DFT (r2SCAN) predicts that Na<sub>2</sub>AgPS<sub>4</sub> in No. 121 has a calculated E<sub>g</sub> (direct) of 2.10 eV.